DFT results

When Cl substituting for Br in InBr (Cmcm) (1 in 12) is calculated with PET-OMat-S (machine-learned potential) (remark: doubtful: it includes the strain energy of another functional's geometry), the substitution energy is -0.34 eV.

When a neutral Te vacancy (site 5 of 8) in Sb6SeTe8 (P1) (30-atom cell, from the pure elements) is calculated with PBE+D3(BJ), the defect formation energy is 1.48 eV.

We ran DFT (PBEsol) on a neutral K vacancy in KI (Fm-3m) (32-atom cell) (remark: doubtful) and found that its net spin moment of the cell is 0.311 μB and its largest spin moment on one atom is 0.032 μB.

When a sheet of VSn4S10 (C2/m) (1 layer) is calculated with PBE+D3(BJ), the cleavage energy is 0.35 J/m².